Simulation summary

Formula, Symmetry, Case, Theory, Remark, Result
(110) Ni1 Ti2 surface, Cmcm, 8.5 Å film, r2SCAN, -, average nearest-neighbour interatomic distance 2.446 angstrom; extent of the slab's atomic coordinates along the surface normal 6.779 angstrom; shortest interatomic contact 2.253 angstrom
(110) Al5 Ni1 Rh2 Ru2 surface, P4mm, 6.3 Å film, PBEsol, -, WF 4.87 eV
(0001) Cr1 Ru3 surface, P63/mmc, 6.3 Å film, MGGAC, doubtful, WF 4.72 eV
YCuBC, P4/nmm, -, r2SCAN, -, average DOS within approximately ±0.4 eV of the Fermi level 0.261 states/eV per atom